[DFT-r2SCAN] BiRhIrO6 (space group P42nm): Bader volume averaged over Bi sites = 14.2 Å³, Bader volume averaged over Rh sites = 11.7 Å³, Bader volume averaged over Ir sites = 12.1 Å³, Bader volume averaged over O sites = 11.5 Å³
[r2SCAN shifted to the HSE06 gap] Sr2CuReO6 (space group C2/m): n(589 nm) nearly ⊥ bc = 1.62, refractive index at 589 nm for light polarized along b = 2.15, 589 nm refractive index for polarization 3° off the c-axis = 2.19
[DFT-r2SCAN] Sr4Mg3Pd2 (space group C2/m): elastic modulus c44 = 15.2 GPa, elastic modulus c55 = 11.0 GPa, elastic modulus c66 = 20.1 GPa, elastic modulus c15 = -2.5 GPa, elastic modulus c25 = -3.0 GPa, elastic modulus c35 = 4.1 GPa
[r2SCAN+rVV10] Sc(NH3)2Cl3 (space group P-1): valence-band separation Ev1 − Ev2 = 0.00 eV
[r2SCAN+U shifted to the HSE06 gap] NiGaAtO6 (space group P-31c): long-wavelength refractive index = 2.25, optical dielectric constant = 5.06, refractive index n (λ = 589 nm) = 2.50, zero-frequency electronic birefringence Δn(0) = 0.077, refractive-index anisotropy at 589 nm = 0.128, photon energy at which the direct absorption coefficient reaches 1 μm⁻¹ = 2.16 eV
[DFT-r2SCAN] Ag2Ru2O7 (space group Fd-3m): Vzz(Ag) = 6.62 ×10²¹ V/m², EFG asymmetry parameter η at the Ag site = 0.33, Vzz(Ru) = -4.39 ×10²¹ V/m², EFG asymmetry parameter η at the Ru site = 0.61, modulus of the ruthenium nuclear quadrupole coupling e²Qq/h = 48.9 MHz, highest zero-field quadrupole resonance frequency of the Ru nuclei = 13.8 MHz
[DFT-r2SCAN] La3Pd5Ge (space group Imma): CIE 1976 lightness = 75, a* coordinate in CIELAB color space = 1, CIELAB b* = 3, C*ab = 3
[DFT-r2SCAN] Sr2Pd2Ge (space group Fdd2): nearest-neighbour Pd–Ge distance = 2.55 angstrom, nearest-neighbour Sr–Pd distance = 3.15 angstrom
[r2SCAN+rVV10] Y3Zr2N4 (space group P-3m1): R(450 nm) = 28 %, R(550 nm) = 55 %, R(633 nm) = 56 %, R(650 nm) = 57 %
[DFT-r2SCAN] calcium orthoborate (space group R-3c): G-modulus = 38.7 GPa, Young's modulus (Y) = 102 GPa, negative ratio of transverse to axial strain = 0.32, density ρ = 3.12 g/cm³, modulus of hydrostatic compression = 85.2 GPa, universal anisotropy index A^U = 1.6; vs experiment: density = 3.1 g/cm³
[DFT-r2SCAN] Sc3Ni2Ga7 (space group Cmmm): bare plasma frequency ωpl = 4.21 eV, RMS Fermi velocity = 5.04 ×10⁵ m/s, bulk resistivity × electron mean free path = 15.0 ×10⁻¹⁶ Ω m², minimum unscreened plasma frequency = 2.80 eV, ωp,max = 4.82 eV, ρ × λ (best axis) = 12.1 ×10⁻¹⁶ Ω m²
[DFT-r2SCAN] YSn5 (space group Pmmn): smallest tin–tin separation d_min = 3.10 angstrom, nearest-neighbour Y–Sn distance = 3.18 angstrom